## tetragonal YPbPS in P4/mmm, -3% biaxial strain in the (001) plane
r²SCAN+rVV10 results
mean atomic volume: 23.0 Å³/atom

## HfPtS2Se2 in P3m1
PET-OMat-S (machine-learned potential) results
remark: doubtful: it includes the strain energy of another functional's geometry
heat of formation: -0.97 eV per atom

## rhombohedral AgCuAl₂ in R3m
PET-OMat-S (machine-learned potential) results
modulus of rigidity (Hill average): 44.65 GPa
Young's modulus E in the Hill approximation: 116.8 GPa
elastic modulus C11: 148.1 GPa
elastic modulus C12: 78.87 GPa
elastic modulus C13: 65.38 GPa
elastic modulus C33: 202.0 GPa

## rhombohedral Al₄NP₃ in R3m
BLYP results
remark: doubtful: it includes the strain energy of another functional's geometry
heat of formation: -0.86 eV per atom

## monoclinic W₂MoGeSi₅ in Cm
r²SCAN results
electronic DOS in a window of about ±0.2 eV centered on the Fermi energy: 0.081 states/eV per atom

## trigonal Cd₄SSe₂Te in P3m1
GGA-PBEsol results
remark: doubtful
modulus of rigidity (Hill average): 11.37 GPa
Young's modulus E in the Hill approximation: 31.69 GPa
elastic modulus C11: 64.28 GPa
elastic modulus C12: 48.13 GPa
elastic modulus C13: 36.23 GPa
elastic modulus C33: 76.79 GPa

## tetragonal lead(II) titanate in P4mm, at 2.5 GPa
GGA-PBEsol results
theoretical VBM–CBM gap: 1.59 eV

## Hf4WC5 in R-3m, +1% biaxial strain in the (0001) plane
MACE-MPA-0 (machine-learned potential) results
energy relative to the unstrained structure: 4.473 meV atom⁻¹
average of the two in-plane principal stresses (tension taken as positive): 5.870 GPa